Computed values

Within PET-OMAD-S (machine-learned potential), Ge1 Mg2 S4 Zn1 in P4mm is found to have a modulus of rigidity (Hill average) of 47.02 GPa, a Hill Young's modulus EH of 116.5 GPa, an elastic constant C11 of 135.9 GPa, an elastic constant C12 of 49.59 GPa, an elastic constant C13 of 38.07 GPa and an elastic constant C33 of 146.3 GPa.
Within PET-OMat-S (machine-learned potential), Mn5CdSe (manganese cadmium selenide) in P4/mmm ((001) biaxial strain, ε = -1.6%) is found to have an E_strain of 1.823 meV/atom and an average in-plane stress (tensile positive) of -1.133 GPa.
Within MACE-MPA-0 (machine-learned potential), LaCeBr6 (lanthanum cerium bromide) in P-6 (under uniaxial strain of -1.5% in the [0001] direction) is found to have an E_strain of 0.590 meV/atom and an axial stress under uniaxial loading (tensile positive) of -0.395 GPa.
Within DFT (PBEsol), KLaTi2O6 in Amm2 (remark: without LO-TO splitting) is found to have a highest optical phonon frequency at Γ of 737 1/cm.
A sheet of Zr2Se3S was studied in DFT-LDA, where its EA equals 5.46 eV.
Within SCAN, Pt2Ni2GeSi3 in Pm (remark: doubtful: it includes the strain energy of another functional's geometry) is found to have an enthalpy of formation of -0.61 eV/atom.
ordered Hf0.5Ti0.5Si0.5Ge0.5 in Pm was studied in DFT-LDA, where its ⟨dNN⟩ (Hf site, 7-fold coordination) equals 2.701 Å.
Sr2TiSnO6 (strontium titanium tin oxide) in P4/m was studied in rev-vdW-DF2, where its conduction-band effective mass equals 0.43 mₑ.